{"formula": "Hf3SnC", "sg": "Cmcm", "case": "119Sn Mössbauer spectrum", "xc": "DFT-r2SCAN", "isomer shift (IS) at the Sn site relative to CaSnO3 or SnO2 [mm/s]": 1.69, "quadrupole splitting (QS) at the Sn site [mm/s]": -1.35, "Vzz(Sn) [×10²¹ V/m²]": 15.7, "Sn quadrupolar asymmetry parameter ηQ": 0.50}
{"formula": "orthorhombic Ba2Ga3Pt", "sg": "Fmmm", "xc": "DFT-r2SCAN", "interband ε2 at 0.5 eV": 63, "interband ε2 at 0.75 eV": 29, "interband ε2 at 1 eV": 23, "interband ε2 at 1.25 eV": 23, "interband ε2 at 1.5 eV": 21, "interband ε2 at 2 eV": 9.5}
{"formula": "trigonal Ca3Mg4Sr2", "sg": "P-3m1", "xc": "DFT-r2SCAN", "optical absorption per unit volume of a small spherical particle in water between 400 and 700 nm [μm²/μm³]": 44, "optical absorption per unit volume of a small spherical particle in water between 700 and 1350 nm [μm²/μm³]": 6.2}
{"formula": "monoclinic CaPTe3", "sg": "P21/c", "xc": "r2SCAN+rVV10", "mean Ca Bader volume [Å3]": 15.4, "mean P Bader volume [Å3]": 18.6, "mean Te Bader volume [Å3]": 39.8}
{"formula": "monoclinic Ge2Nb2O7", "sg": "P21", "xc": "DFT-r2SCAN", "electron DOS mass mde [m₀]": 2.8, "CB effective density of states at room temperature [per cm³]": 1.2e+20, "energy of the next conduction band above the lowest one [eV]": 0.11, "hole effective mass mh* [m₀]": 3.4, "mh* (DOS) [m₀]": 3.0, "Nv at room temperature [per cm³]": 1.3e+20}
{"formula": "Rb2Ce2VSe6", "sg": "C2/m", "xc": "r2SCAN+rVV10", "calculated smallest direct gap [eV]": 0.34}
{"formula": "tetragonal AgIn2Mg5Pt2", "sg": "P4/mbm", "xc": "DFT-r2SCAN", "real part of the dielectric function at 633 nm": -22, "ε2 at 633 nm": 13}
{"formula": "C8H4F6N4Zn", "sg": "P64", "xc": "r2SCAN+rVV10", "in-plane electron effective mass m*ab [m₀]": 10, "electron mass parallel to the c-axis [m₀]": 28}